Computed values

Formula, Symmetry, Case, Method, Computed smallest direct gap [eV]
(100)-oriented Cd1 Ge1 K2 Se4 surface, I-4, film 3.8 angstroms in thickness, DFT-HSE06, 2.549